First-principles data

crystal, symmetry, case, method, "separation of the deepest V_As level from E_V or E_C, whichever is closer (DD-RSH-CAM) [eV]"
As2Mg3, I-42d, As vacancy, the study of a defect in DD-RSH-CAM (with r2SCAN+rVV10's lattice and size correction), 0.66